Simulation summary

In₂Al₄N₃P₃ (P1, triclinic)
functional: GGA-PBEsol
density of states within about 0.4 eV of the Fermi level: 0.129 states/eV per atom